Calculated properties

At the rev-vdW-DF2 level, MoWReS5Te (Cm) (remark: doubtful: it includes the strain energy of another functional's geometry) shows an excess enthalpy over a mechanical mixture of Cm Mo2ReS5Te and Cm W2ReS5Te of -6.980 meV atom⁻¹.